- Cs2TaCl6 (P-3m1): PBEsol elastic constant C33 20.46 GPa, elastic constant C44 4.36 GPa, Poisson's ratio (Hill average) 0.281, longitudinal speed of sound in a polycrystal 2.363 km/s, transverse speed of sound in a polycrystal 1.305 km/s, elastic Debye temperature 140.8 K
- In3N2P (Imm2), (100) surface, 5.6 Å film: HSE06 electron affinity 4.2 eV
- hexagonal manganese monogermanide (MnGe) (P6/mmm), (10-11) surface plane, d_slab = 10.8 Å: r2SCAN+rVV10 (remark: doubtful: it includes the strain energy of another functional's geometry) surface energy 2.0 J/m2
- A15 Nb3Rh, Mn atom occupying a Nb lattice site, 1/24 substitution: MACE-MPA-0 (machine-learned potential) substitution energy 0.6 eV
- monoclinic Ag3Cu4 (Cm), (010) surface plane, d_slab = 5.5 Å: PET-OMAD-S (machine-learned potential) surface energy 1.5 J/m2
- trigonal CN3Nb2V2 (P3m1), neutral C monovacancy, supercell of 32 atoms: PBEsol density of states within about 0.4 eV of the Fermi level 0.451 states/eV per atom
- tetragonal AsScTe (P4/nmm), neutral interstitial Sc, supercell of 24 atoms: vdW-DF3-opt1 density of states within about 0.4 eV of the Fermi level 0.193 states/eV per atom
- orthorhombic BiCsNa2 (Pmmn): PET-OMAD-S+D3(BJ) (machine-learned potential) (remark: doubtful: it relaxed to a cell whose proportions differ from the given one's by over 8%) energy of formation -0.4 eV/atom
- monoclinic AgInMgSe3 (Cm), (010) surface plane, d_slab = 4.2 Å: HSE06 mean distance to the nearest neighbour 2.524 Å, distance between the film's outermost nuclei 2.950 Å, shortest distance between two atoms 2.510 Å
- tetragonal Cu3Pt (I4/mmm), Li atom occupying a Cu lattice site (site 2 of 2), 1/24 substitution: mBEEF (remark: doubtful: it includes the strain energy of another functional's geometry) substitution energy -0.7 eV
- tetragonal ordered SrAu2In0.5Ga1.5 (P-4m2), neutral Au monovacancy (site 3 of 3), supercell of 30 atoms: PBEsol density of states within about 0.4 eV of the Fermi level 0.461 states/eV per atom
- rhombohedral As2HfMg (R3m), (11-20) surface plane, d_slab = 5.7 Å: PBEsol work function 4.6 eV